{"formula": "4H-carborundum", "case": "boron–arsenic complex (B_Si–As_Si), most favourable atomic arrangement for each defect charge", "xc": "DD-r²SCAN", "remark": "not checked against measurements", "lowest principal elastic dipole moment at charge 0 (positive sign: defect expands the lattice) [eV]": -6.8, "intermediate eigenvalue of the elastic dipole tensor in charge state 0 (positive for lattice expansion) [eV]": -6.8, "largest principal value of the elastic dipole tensor in charge state 0 (positive for lattice expansion) [eV]": -6.2}